Calculated properties

compound; case; functional; remark; lower limit of log10 of the uptake rate on Cu(111) over that on SiO2 (150 °C); lower limit of log10 of the uptake rate on Cu(111) over that on SiO2 (250 °C); lower limit of log10 of the uptake rate on Cu(111) over that on SiO2 (350 °C); upper limit of log10 of the uptake rate on Cu(111) over that on SiO2 (150 °C); upper limit of log10 of the uptake rate on Cu(111) over that on SiO2 (250 °C); upper limit of log10 of the uptake rate on Cu(111) over that on SiO2 (350 °C)
clean copper (111) versus OH-terminated amorphous SiO₂ (4.1 OH/nm²); "initial uptake of HfCl4 after the inhibitor hexafluoroacetylacetone (enol) (100 Pa; a full layer wherever it stays), precursor gas at 10 Pa"; transition-state theory on rev-vdW-DF2//r2SCAN+rVV10 (no better than guessing on published processes); "this method missed its lab check on sticking probabilities; first steps on ideal surfaces, not a film's selectivity; one patch of a glass that a learned potential made; the limits are for a further step that takes 1 s or no time; the slab has a lower form; this approach missed its lab check on selectivity; uptake on Cu(111) is rough"; -8.7; -9.8; -10.1; 0.1; 0.4; 0.9